DFT-LDA predicts that a (100)-oriented surface of MoPd₂ (No. 63) (t_film = 12.3 Å) has a DOS within ~0.2 eV of EF of 1.061 states/eV per atom.
GGA-PBEsol gives In substituting for Mo in NbMoSi2C4 (P3m1) (1 in 4) a substitution energy E_sub of 0.85 eV.
SG4 gives LaY₃S₆ (No. 11) (remark: doubtful: it includes the strain energy of another functional's geometry) an E_form of -2.11 eV per atom.
HSE gives neutral Cu in an interstitial position in Ba₂SrB₂O₆ (No. 12) (33-atom supercell, elemental reference states) (remark: doubtful: it includes the strain energy of another functional's geometry) a formation enthalpy of 4.69 eV.
r2SCAN+rVV10 predicts that Sb on the Hg site (next to 1 Se and 3 Te) in Cd₄Hg₂Se₃Te₃ (No. 156) (1/6 substitution) has a calculated largest energy gap near the Fermi level of 0.440 eV and a calculated E_gap (HOMO-LUMO) of 0.000 eV.
r²SCAN predicts that ZrIr₅P (No. 123) has a lattice constant a of 3.955 Å and a length of lattice vector c of 6.723 Å.
PET-OMat-S (machine-learned potential) gives a (112̄0)-oriented surface of Sb₄Te₃ (No. 166) (t_film = 4.3 Å) a surface energy σ of 0.21 J/m2.
r²SCAN predicts that Mn₂FeCoC₄ (No. 5) has a calculated electronic band gap of 0.00 eV.
HSE predicts that Pb on the In site in chalcopyrite silver indium telluride (1/8 substitution) (remark: doubtful) has a net spin magnetic moment per cell of 0.500 μB and a largest on-site spin moment of 0.076 μB.
r2SCAN0 gives Ti substituting for Ta in CuTa2O6 (Imm2) (1 in 8) a calculated largest energy gap near the Fermi level of 3.037 eV, a calculated E_gap (HOMO-LUMO) of 3.037 eV, a net spin magnetic moment per cell of 3 μB and a largest on-site spin moment of 0.808 μB. When undoped CuTa2O6 (phase not stated) is measured, the band gap is 2.4 eV.
r²SCAN predicts that a neutral Pd-on-Si antisite in Pd4Ni2Ge2Si (Amm2) (36-atom cell) has a DOS within ~0.4 eV of EF of 0.427 states/eV per atom.
EAM (force field) predicts that Ti2MoAl3 (Cmmm) has a mean atomic volume of 17.5 A^3/atom.